{"formula": "HfVO₄", "sg": "Pmn2₁", "xc": "PBE+U", "maximum spin magnetic moment on a single atom [μ_B]": 1.027}